Formula, Space group, Case, Functional, Remark, Average electron effective mass [m₀]
AlKSe2, I4/mcm, "+2.4% (001) biaxial strain, out-of-plane dimension fixed", GGA-PBEsol, -, 0.22
AlCoLa2O6, R-3, -, r²SCAN, -, 1.31
SiH3F, P21/c, +0.75% shear strain between [001] and [010], r2SCAN+D3(BJ), -, 0.90
AsNOTh2, P1, -, r²SCAN, -, 0.71
BaMoO4, I4_1/a, P = 16 GPa, GGA-PBEsol, -, 1.86
C10H6O6, C2/c, at 4.5 GPa, SOGGA11, -, 2.64
Br6K2Sn, I4/m, -, LAK, -, 0.50
Ge4P4Ru, P1, "-2.25% strain along [100], no Poisson relaxation", MVS, -, 0.27
GeMgO3, P2_1/m, P = 4 GPa, rev-vdW-DF2, -, 0.36
Br2Cl4K2Mn, I4/mmm, +1.2% uniaxial deformation along [001], GGA-PBEsol, -, 0.67
AlCu2InO4, P2/m, "+1% (100) biaxial strain, out-of-plane dimension fixed", r²SCAN, -, 0.55
Mg2Cd3S3Se2, Imm2, -, mBJ, -, 0.26
CaPb2SSnTe3, Pm, -, r²SCAN, -, 0.31
CS2, P4_2/mnm, -, HLE16, doubtful, 2.38
AuCl3, P2_1/c, "(001) biaxial strain, ε = -1%", r2SCAN+D3(BJ), -, 1.96
C10F8, P21/c, at 0.5 GPa, rVV10, -, 6.20
Li2O, Pnma, at 12 GPa, GGA-PBEsol, -, 0.95
Ga4O12ScY3, Pm, -, rev-vdW-DF2, -, 0.51
CaIrO3-type MgO3Si, -, -1.2% uniaxial deformation along [100], HSE, -, 0.39
O6PbSr2Ti, R3, lattice parameters set to Sr2ZrPbO6 values, HSE, -, 0.48
IBr3, P-1, -, TASK, doubtful, 0.66
Ag3Ga2Se6Y, I-4, -, r²SCAN, -, 0.19
Hg2S3Sn4Te3, Pm, P = 4 GPa, r2SCAN+rVV10, -, 0.17
CaGe4O9, C2, -1% biaxial strain in the (010) plane, GGA-PBEsol, -, 0.35
BaGe7P12, R-3, -, r²SCAN, -, 0.60
COS, R3m, -, LDA, -, 1.25
GaO, P4_12_12, -, HLE17, -, 0.77
CdMgSe3Zn, P6_3mc, -, SCAN+rVV10, -, 0.13
AgIn2AsSe2, I-4m2, -, HSE, -, 0.06
C6H14F2N2O10Sn2, P-1, P = 2 GPa, rVV10, -, 2.21
GeSc2Te4, I-4m2, -, r²SCAN, -, 0.46
NO2SrTa, Pmc2_1, -, WC, -, 0.61